Calculated properties

r²SCAN gives a (0001)-oriented surface of ScCu₂TlP₂ in P3̄m1, no. 164 an electron work function of 3.69 eV. HSE gives cubic perovskite CsHgCl₃ a calculated band gap of 0.50 eV.